Q: What does transition-state theory on r²SCAN+rVV10 (no better than guessing on published processes) give for the initial uptake of tricarbonyl(trimethylenemethane)ruthenium after the inhibitor 3-hexyne (100 Pa; a layer with a one-molecule gap in each cell wherever it stays) on clean cobalt (0001) versus OH-terminated amorphous SiO2 (4.1 OH/nm²) (precursor supplied at 10 Pa) (remark: this method missed its lab check on sticking probabilities; first steps on ideal surfaces, not a film's selectivity; one patch of a glass that a learned potential made; the limits are for a further step that takes 1 s or no time; the reference surface relaxed to a lower form; the slab has a lower form; this approach missed its lab check on selectivity; uptake on Co(0001) is rough)?
A: The lower limit of log10 of the uptake rate on Co(0001) over that on SiO2 (250 °C) is 1.3, the lower limit of log10 of the uptake rate on Co(0001) over that on SiO2 (350 °C) is 1.1, the upper limit of log10 of the uptake rate on Co(0001) over that on SiO2 (250 °C) is 2.8 and the upper limit of log10 of the uptake rate on Co(0001) over that on SiO2 (350 °C) is 4.4.